DFT results

compound & symmetry & case & theory & remark & result \\
\hline
Sc2ZrPd & P4/mmm & (110) surface, 9.3 Å film & SevenNet-0 (machine-learned potential) & - & surface formation energy 1.01 J/m^2 \\
SrMgGaGe$_2$(100) surface & I$\bar{4}$m2, #119 & 8.6 Å film & r²SCAN & - & density of states within about 0.2 eV of the Fermi energy 0.411 states/eV per atom \\
Fe$_2$PdNi(100) surface & I4/mmm, #139 & 7.2 Å film & GGA-PBEsol & - & surface formation energy 2.46 J/m^2 \\
Ta$_2$NbGa$_2$(100) surface & P4/mbm, #127 & 10.3 Å film & HSE & - & calculated band-gap energy 0.00 eV \\
cinnabar-type HgSe & P3221 & Bi substituting for Se, 1 in 12 & rev-vdW-DF2 & doubtful & substitutional energy 1.07 eV \\
TaPtSe$_3$Te & Cm, #8 & substitutional Nb on the Ta site, 25% Nb & HISS & - & density of states within about 0.4 eV of the Fermi energy 0.388 states/eV per atom \\
Pd$_9$CuSn$_2$ & P4/mmm, #123 & substitutional Al on the Sn site, 1 in 4 & HSEsol & - & density of states within about 0.4 eV of the Fermi energy 0.556 states/eV per atom \\
AlAsSiS & P3m1, #156 & freestanding sheet, 2 layers & r2SCAN+D4+SOC & doubtful & E$_{vac}$ − E$_{VBM}$ 5.92 eV \\
La4AlSn3 & Pmm2 & neutral La vacancy (next to 7 Sn), 32-atom cell, from the pure elements & DFT-LDA & doubtful: it includes the strain energy of another functional's geometry & formation energy E$_f$ 3.05 eV \\
gamma-Ni$_{31}$Si$_{12}$ & - & neutral Si vacancy (site 5 of 5), 43-atom cell & r²SCAN & - & mean outward relaxation of the nearest neighbours around the defect -0.092 Å; max. displacement of host atoms 0.660 Å \\
W$_2$B & I4/mcm, #140 & substitutional Sr on the W site, 1 in 16 & OFR2 & - & density of states within about 0.4 eV of the Fermi energy 0.506 states/eV per atom \\
VSn$_2$ & P6$_2$22, #180 & - & HSE12 & - & net magnetization 0.53 μB per atom \\